Simulation summary

| formula | space group | case | method | result |
|---|---|---|---|---|
| UPAs | P4/nmm | (100) slab, film 9.5 angstroms in thickness | r²SCAN | magnetization M 0.56 μB per atom |
| MgYRh | P-62m | - | r²SCAN | calculated band gap 0.00 eV |